Computed values

crystal	space group	functional	avg. spin mag. moment per Ni (own + induced) [Bohr magnetons]	avg. spin mag. moment per Ru (own + induced) [Bohr magnetons]
Na₄NiO₆Ru	C2	r2SCAN	1.08	2.84